Simulation summary

FePd2Au (P4/mmm), (110) surface, 3.9 Å film by r²SCAN => magnetic moment 1.0 μB/atom
HfMoSn$_2$Se$_8$ (C2/m) by r²SCAN+rVV10 => magnetic moment 0.2 μB/atom
MgCo$_2$O$_3$ (Immm) by LDA (remark: not the ground state) => magnetic moment 1.0 μB/atom
CrRh5 (Cmmm) by r²SCAN => magnetic moment 0.1 μB/atom